Y-Co compound YCo (R-3m, #166) by r2SCAN+rVV10 → layer thickness between outermost nuclei 3.57 Å, layer strain when freed 1.3 %, layer spacing in the crystal 6.89 Å, shortest contact between layers 3.85 Å
YPu2I6 (C2/m) by r2SCAN+rVV10 → layer thickness between outermost nuclei 4.60 Å, layer spacing in the crystal 7.48 Å, shortest contact between layers 4.11 Å
MgGeSe3 (P21/m, #11) by r2SCAN+rVV10 → layer thickness between outermost nuclei 8.10 Å, layer strain when freed -0.2 %, layer spacing in the crystal 10.78 Å, shortest contact between layers 3.57 Å
Ca4AgN (calcium silver nitride) (Cmcm, #63) by r2SCAN+rVV10 → layer thickness between outermost nuclei 6.67 Å, layer spacing in the crystal 9.50 Å, shortest contact between layers 3.71 Å